GeSi2O6 (space group C2), uniaxially strained by -1.2% along [001] | PBEsol | unit-cell edge length a: 8.699 Å | lattice parameter b: 4.939 Å | c: 5.446 Å | ρ_calc: 3.191 g/cm^3 | average nearest-neighbor distance: 1.638 Å | mean ε_trans: 0.268 %